LDA predicts that ordered PbS$_{0.5}$Se$_{0.5}$ (110) (P2/m, No. 10) (t$_{film}$ = 3.7 Å) has an ionization potential of 4.21 eV.
HSE06@PBE predicts that Ga$_{2}$AlP$_{3}$ (11$\bar{2}$0) (P3m1, No. 156) (t$_{film}$ = 5.8 Å) has an ionization potential of 5.94 eV.